Within vdW-DF-cx, CdF₃In in Pm3̄m is found to have an elastic constant C44 of 14.03 GPa, a Poisson's ratio (Hill average) of 0.362, a longitudinal speed of sound in a polycrystal of 4.418 km/s, a transverse speed of sound in a polycrystal of 2.053 km/s and an elastic Debye temperature of 267.5 K.
BGa₃P₄ in P4̄m2 was studied in PET-OMAD-S (machine-learned potential), where its elastic constant C44 equals 70.87 GPa, its Poisson's ratio (Hill average) equals 0.255, its Vickers hardness (empirical estimate) equals 8.603 GPa, its longitudinal speed of sound in a polycrystal equals 6.542 km/s, its transverse speed of sound in a polycrystal equals 3.754 km/s and its elastic Debye temperature equals 476.8 K.
HgMgTe₅Zn₃ in R3m was studied in PET-MAD-S 1.6 (machine-learned potential), where its elastic constant C44 equals 15.50 GPa, its Poisson's ratio (Hill average) equals 0.309, its longitudinal speed of sound in a polycrystal equals 3.418 km/s, its transverse speed of sound in a polycrystal equals 1.798 km/s and its elastic Debye temperature equals 190.8 K.
MgLaCuGa2 in I-4m2 was studied in MACE-MPA-0 (machine-learned potential), where its elastic constant C44 equals 41.06 GPa, its Poisson's ratio (Hill average) equals 0.280, its longitudinal speed of sound in a polycrystal equals 4.162 km/s, its transverse speed of sound in a polycrystal equals 2.299 km/s and its elastic Debye temperature equals 276.8 K.
Within PET-MAD-S 1.6 (machine-learned potential), KNa₂Sb in R3m is found to have an elastic constant C44 of 4.18 GPa, a Poisson's ratio (Hill average) of 0.208, a longitudinal speed of sound in a polycrystal of 3.249 km/s, a transverse speed of sound in a polycrystal of 1.973 km/s and an elastic Debye temperature of 193.5 K.
BaZn3Ga in I4mm was studied in PET-OMAD-S (machine-learned potential), where its elastic constant C44 equals 30.39 GPa, its Poisson's ratio (Hill average) equals 0.307, its longitudinal speed of sound in a polycrystal equals 3.509 km/s, its transverse speed of sound in a polycrystal equals 1.852 km/s and its elastic Debye temperature equals 222.6 K.
MoNiSn in P6₃/mmc was studied in PET-OMat-S (machine-learned potential), where its elastic constant C44 equals 53.96 GPa, its Poisson's ratio (Hill average) equals 0.352, its longitudinal speed of sound in a polycrystal equals 4.906 km/s, its transverse speed of sound in a polycrystal equals 2.343 km/s and its elastic Debye temperature equals 313.7 K.
Within SevenNet-l3i5 (machine-learned potential), In₂Pd in I4/mcm is found to have an elastic constant C44 of 14.01 GPa, a Poisson's ratio (Hill average) of 0.388, a longitudinal speed of sound in a polycrystal of 3.131 km/s, a transverse speed of sound in a polycrystal of 1.338 km/s and an elastic Debye temperature of 163.2 K.